First-principles data

formula, symmetry, system, theory, remark, result
BaAgScSe2S, Cmcm, -, r2SCAN with spin–orbit coupling, -, "S_a (undoped, 600 K) -46 uV/K"
Au6GaLa2, #164, -, r2SCAN, -, electric field gradient V_zz at Au -9.08 ×10²¹ V/m²; asymmetry parameter of the electric field gradient at Au 0.59
"tetragonal MgSiAs2(101)/tetragonal ZnSnP2(101) interface, coincidence cell 2", -, -, r2SCAN+rVV10, -, interface dipole energy -0.30 eV
AuCu4Pt3, #139, Mössbauer signal from 197Au nuclei, r2SCAN, -, electric quadrupole splitting at the gold nucleus 1.52 mm/s; electric field gradient V_zz at Au 14.3 ×10²¹ V/m²; asymmetry parameter of the electric field gradient at Au 0.00
CsF7Xe, #198, -, r2SCAN, -, rms atomic displacement of cesium per Cartesian direction at 0 K 0.053 angstrom; rms atomic displacement of xenon per Cartesian direction at 0 K 0.043 angstrom; rms atomic displacement of fluorine per Cartesian direction at 0 K 0.079 angstrom
Ca4IrSb, #15, Mössbauer signal from 193Ir nuclei, r2SCAN, -, Ir Mössbauer shift δ (w.r.t. Ir metal) 1.55 mm/s; electric quadrupole splitting at the iridium nucleus -4.87 mm/s; electric field gradient V_zz at Ir -30.7 ×10²¹ V/m²; asymmetry parameter of the electric field gradient at Ir 0.41
GeIrTe4, #12, -, r2SCAN+rVV10, -, electric field gradient V_zz at Ir 7.69 ×10²¹ V/m²; asymmetry parameter of the electric field gradient at Ir 0.62
MoSe2Te4W2, #156, electrons as charge carriers, HSE06 with spin–orbit coupling, -, peak thermoelectric power factor per relaxation time at 900 K for a thermopower magnitude of 100 μV/K or more 14 ×10¹⁰ W/(m K² s)
FO3V2, #63, -, r2SCAN+U, -, "u_rms(F) along a at 298 K 0.102 angstrom; u_rms(F) along b at 298 K 0.092 angstrom; u_rms,∥c(F, 298 K) 0.078 angstrom"
Cl4OsSc4, #15, electrons as charge carriers, HSE06 with spin–orbit coupling, -, maximum power factor divided by relaxation time at room temperature 13 ×10¹⁰ W/(m K² s); maximum power factor divided by relaxation time at 600 K 15 ×10¹⁰ W/(m K² s); maximum power factor divided by relaxation time at 900 K 15 ×10¹⁰ W/(m K² s)
Cu2O2Tl, #74, 300 K, r2SCAN, -, cubic-to-harmonic force ratio in percent at classical thermal displacements 22; percent of heat-carrying phonon scattering due to four-phonon processes 17; percentage contribution of tunneling to thermal conductivity 5
B2CPrPt2, #139, -, r2SCAN, -, electric field gradient V_zz at Pt 20.1 ×10²¹ V/m²; asymmetry parameter of the electric field gradient at Pt 0.00; electric field gradient V_zz at B -1.69 ×10²¹ V/m²; highest B NQR frequency 0.829 MHz
C2LiO6Pb, #148, -, r2SCAN, -, cell volume per atom 11.0 Å³ per atom
FeKS2, #15, -, r2SCAN with spin–orbit coupling, -, m_orb(Fe) for M ∥ b 0.032 Bohr magnetons; m_orb(Fe) for M ∥ [1 0 0.35] 0.032 Bohr magnetons
AsCoMn, #62, -, r2SCAN with spin–orbit coupling, -, MCA constant 0.093 MJ/m³; magnetocrystalline anisotropy energy 0.012 meV per magnetic atom; magnetocrystalline anisotropy field μ₀H_A 0.26 T; magnetic hardness parameter 0.38; theoretical maximum energy product 132 kJ/m³
IrMoNi, #11, Mössbauer signal from 193Ir nuclei, r2SCAN, -, electric quadrupole splitting at the iridium nucleus -1.27 mm/s; electric field gradient V_zz at Ir -7.68 ×10²¹ V/m²; asymmetry parameter of the electric field gradient at Ir 0.65
NaBiSn2S4, Fmm2, -, r2SCAN, -, abs(C_Q) for Bi 157 MHz; highest Bi NQR frequency 24.8 MHz; electric field gradient V_zz at Sn 2.96 ×10²¹ V/m²; asymmetry parameter of the electric field gradient at Sn 0.69
Cr2O7Y2, #88, -, r2SCAN with spin–orbit coupling, -, orbital moment per Cr atom (M ∥ a) -0.029 Bohr magnetons
PtRhRuZr, #47, -, r2SCAN, -, abs(C_Q) for Ru 32.0 MHz; highest Ru NQR frequency 8.85 MHz; electric field gradient V_zz at Pt -8.23 ×10²¹ V/m²; asymmetry parameter of the electric field gradient at Pt 0.30
CoNiRh, Imm2, -, r2SCAN with spin–orbit coupling, -, orbital moment per Rh atom (M ∥ c) 0.064 Bohr magnetons; m_orb(Rh) for M ∥ b 0.058 Bohr magnetons
CrFe, #67, -, r2SCAN with spin–orbit coupling, -, MCA constant 0.23 MJ/m³; magnetocrystalline anisotropy energy 0.033 meV per magnetic atom
O3SrTi, #167, "point defect Ti_Sr, at the defect's most favorable μ limit", r2SCAN with HSE06 band edges, "further charges may be stable; By its imaginary polar vibration the perfect crystal would distort at 0 K, and these numbers are for the undistorted form", defect formation energy E^f for a mid-gap Fermi level -1.29 eV
CoPO4, Pna21, -, r2SCAN+U, -, rms atomic displacement of cobalt per Cartesian direction at 298 K 0.125 angstrom; rms atomic displacement of phosphorus per Cartesian direction at 298 K 0.120 angstrom; rms atomic displacement of oxygen per Cartesian direction at 298 K 0.150 angstrom
Al3Sc4Ti, #123, -, r2SCAN with spin–orbit coupling, -, MCA constant -0.0001 MJ/m³; magnetocrystalline anisotropy energy -0.0001 meV per magnetic atom